DFT results

crystal	space group	system	functional	remark	Q with thermal equilibrium vacancies (Zr-rich limit) [eV]	Q with thermal equilibrium vacancies (N-rich limit) [eV]
ZrN (zirconium nitride)	Fm-3m	vacancy-mediated zirconium self-diffusion, self-diffusion, rich limits set by the pure elements or spontaneous vacancies, ignoring other compounds	optB86b-vdW on r²SCAN geometries	the same calculation in r2SCAN missed its lab check; diffusion in real samples may be far faster	7.32	4.50